- orthorhombic ScRh₅ in Cmmm, No. 65: LAK calculated energy gap 0.00 eV